{"compound": "La9In2Al", "space_group": "P4/mmm, no. 123", "method": "r2SCAN meta-GGA", "plasma frequency [eV]": 3.34, "rms Fermi velocity [×10⁵ m/s]": 3.24, "resistivity times mean free path [×10⁻¹⁶ Ω m²]": 15.9, "lowest plasma frequency [eV]": 3.29, "highest plasma frequency [eV]": 3.36, "resistivity times mean free path along best axis [×10⁻¹⁶ Ω m²]": 15.6}
{"compound": "Sr2IrPd3As4", "space_group": "P-4m2, no. 115", "method": "r2SCAN meta-GGA", "plasma frequency [eV]": 3.94, "rms Fermi velocity [×10⁵ m/s]": 4.45, "resistivity times mean free path [×10⁻¹⁶ Ω m²]": 16.4, "lowest plasma frequency [eV]": 1.58, "highest plasma frequency [eV]": 4.70, "resistivity times mean free path along best axis [×10⁻¹⁶ Ω m²]": 11.8}
{"compound": "Hf2CuSi4", "space_group": "Cmcm, no. 63", "method": "r2SCAN meta-GGA", "plasma frequency [eV]": 3.53, "rms Fermi velocity [×10⁵ m/s]": 5.52, "resistivity times mean free path [×10⁻¹⁶ Ω m²]": 23.3, "lowest plasma frequency [eV]": 2.16, "highest plasma frequency [eV]": 4.25, "resistivity times mean free path along best axis [×10⁻¹⁶ Ω m²]": 16.6}
{"compound": "RhIrGa2", "space_group": "P4/mmm", "method": "r2SCAN meta-GGA", "plasma frequency [eV]": 5.27, "rms Fermi velocity [×10⁵ m/s]": 5.76, "resistivity times mean free path [×10⁻¹⁶ Ω m²]": 14.2, "lowest plasma frequency [eV]": 5.21, "highest plasma frequency [eV]": 5.29, "resistivity times mean free path along best axis [×10⁻¹⁶ Ω m²]": 13.7}
{"compound": "Cu5PdS4", "space_group": "Pmmn, no. 59", "method": "r2SCAN meta-GGA", "plasma frequency [eV]": 2.87, "rms Fermi velocity [×10⁵ m/s]": 3.24, "resistivity times mean free path [×10⁻¹⁶ Ω m²]": 19.9, "lowest plasma frequency [eV]": 2.55, "highest plasma frequency [eV]": 3.19, "resistivity times mean free path along best axis [×10⁻¹⁶ Ω m²]": 15.8}
{"compound": "Sr2CaAuN", "space_group": "P4/mmm, no. 123", "method": "r2SCAN+rVV10", "plasma frequency [eV]": 3.26, "rms Fermi velocity [×10⁵ m/s]": 4.61, "resistivity times mean free path [×10⁻¹⁶ Ω m²]": 23.5, "lowest plasma frequency [eV]": 3.14, "highest plasma frequency [eV]": 3.32, "resistivity times mean free path along best axis [×10⁻¹⁶ Ω m²]": 23.2}
{"compound": "TiNb2Si2", "space_group": "P4/mbm, no. 127", "method": "r2SCAN meta-GGA", "plasma frequency [eV]": 2.49, "rms Fermi velocity [×10⁵ m/s]": 3.94, "resistivity times mean free path [×10⁻¹⁶ Ω m²]": 32.9, "lowest plasma frequency [eV]": 2.22, "highest plasma frequency [eV]": 2.95, "resistivity times mean free path along best axis [×10⁻¹⁶ Ω m²]": 24.1}
{"compound": "Ni3PtGa2", "space_group": "Cmmm, no. 65", "method": "r2SCAN meta-GGA", "plasma frequency [eV]": 4.10, "rms Fermi velocity [×10⁵ m/s]": 4.20, "resistivity times mean free path [×10⁻¹⁶ Ω m²]": 13.0, "lowest plasma frequency [eV]": 3.32, "highest plasma frequency [eV]": 4.90, "resistivity times mean free path along best axis [×10⁻¹⁶ Ω m²]": 9.58}